DFT results

* HgInAsSe [R3m, no. 160], element: As: r2SCAN+rVV10 field gradient Vzz at As 2.31 10²¹ V/m², asymmetry η of the gradient at As 0.00, quadrupole coupling of ⁷⁵As 17.4 MHz, quadrupole resonance frequency of ⁷⁵As 8.70 MHz